compound; functional; remark; result
gas-phase reaction TePh2 → TePh + Ph; r2SCAN-D4//PBE0-D3(BJ); not checked against measurements; enthalpy of bond dissociation at 298 K 243.0 kJ/mol
gas-phase reaction WF6(NH3) → WF6 + NH3; ωB97M-V//PBE0-D3(BJ); this method missed its lab check; "enthalpy of bond dissociation at 298 K 46.8 kJ/mol; Gibbs free energy of reaction at 298 K and 1 bar 6 kJ/mol; Gibbs free energy of reaction at 500 K and 1 bar -22 kJ/mol; Gibbs free energy of reaction at 700 K and 1 bar -50 kJ/mol"